Simulation summary

Within PBE+D3(BJ), GeSe2 (P-3m1) is found to have a cell volume per atom of 22.2 Å^3/atom. W2MoO9 (Cmmm) (under biaxial strain of +2.4% in the (001) plane) was studied in PBE (remark: doubtful: the gap is so narrow that the bands may be inverted), where its hole effective mass (harmonic mean over directions) equals 1.974 m₀. Within PET-OMat-S (machine-learned potential), In5C3N (P6_3mc) is found to have a wavenumber of the lowest-lying optical phonon at the Brillouin zone centre (negative if imaginary) of 31.22 cm^-1. A two-dimensional (2D) nanosheet of TiSSe was studied in PBEsol (remark: doubtful: it includes the strain energy of another functional's geometry), where its formation energy equals -1.23 eV/atom.